Within DFT (r2SCAN), matlockite-type BaFI (-1.5% uniaxial strain along [110]) (remark: without LO-TO splitting) is found to have a highest optical phonon frequency at Γ of 251 cm-1.
Au3 Cu1 Sn4 (space group P2/m) (-1.5% uniaxial strain along [001]) was studied in PET-OMat-S (machine-learned potential), where its strain-induced change in total energy equals 0.807 meV atom⁻¹ and its applied uniaxial stress (σ > 0 for tension) equals -0.745 GPa.
Within DFT (r2SCAN), La1 Lu1 Mg1 O4 (space group I4mm) (at 3 GPa) is found to have a directionally averaged hole effective mass (harmonic mean) of 2.145 m₀.
Within DFT (PBE), NiAs-type MnTe (remark: doubtful: the gap is so narrow that the bands may be crossed or inverted) is found to have a calculated smallest valence-to-conduction band gap at the same k-point of 0.531 eV. In the lab, it shows a smallest direct gap of 1.3 eV (NiAs type, approximate).
Within revTPSS, Ba2 O6 Pb1 Ti1 (space group Fm-3m) is found to have a directionally averaged hole effective mass (harmonic mean) of 1.140 m₀.
BiSb3STe2Se3 (space group Cm) was studied in HSE03, where its calculated smallest valence-to-conduction band gap at the same k-point equals 0.694 eV.
Ca2 Nb1 O6 Sc1 (space group P4/mmm) was studied in DFT (r2SCAN), where its ΔH$_{f}$ equals -3.29 eV/atom.
ordered Si$_{1.5}$Ge$_{0.5}$C (space group P3m1) (at 6 GPa) was studied in GFN1-xTB (tight binding), where its mean atomic volume equals 14.3 Å³/atom.
Within DFT (PBE), O6 Sn1 Sr2 Zr1 (space group P4/mmm) (remark: doubtful: it includes the strain energy of another functional's geometry) is found to have a ΔH$_{f}$ of -2.77 eV/atom.
Within PBEsol+D3(BJ), monoclinic CsHSO4 (under uniaxial strain of -2.4% in the [100] direction) is found to have a calculated smallest valence-to-conduction band gap at the same k-point of 5.677 eV.
TiTa4VC4 (space group C2/m) (+1% biaxial strain in the (001) plane) was studied in DFT (PBE), where its mean density of states in a window of roughly ±0.2 eV centred on E$_{F}$ equals 0.267 states/eV per atom.
In2GaNSb2 (space group P3m1) was studied in DFT (PBE), where its theoretical density equals 5.715 g cm⁻³, its ⟨d$_{NN}$⟩ equals 2.448 Å, its a-axis lattice constant equals 4.195 Å, its lattice constant c equals 10.62 Å and its average distance from the N site to its 4 nearest neighbors equals 2.393 Å.